DFT results

tetragonal ZrHfN₂O (#107) by HSE => enthalpy of formation -2.28 eV per atom
cubic Ag₇Cu₅Ti₄ (#215) by r2SCAN-L (remark: doubtful: it includes the strain energy of another functional's geometry) => enthalpy of formation 0.16 eV per atom
orthorhombic sodium copper trifluoride (#62) by GGA-PBEsol (remark: doubtful: it relaxed to a cell whose proportions differ from the given one's by over 8%) => enthalpy of formation -2.01 eV per atom
HfLi4Hg (C2/m) by HSE => enthalpy of formation 0.08 eV per atom